Ni-doped (20-21)[1-210] symmetric tilt GB in hcp Ru, solute at the most compressed Ru site of the GB, 1 atom per 0.72 nm² / r2SCAN (remark: this method missed its lab check) / E_seg vs. substitutional solute in bulk Ru (E_seg < 0: segregation favored): -0.27 eV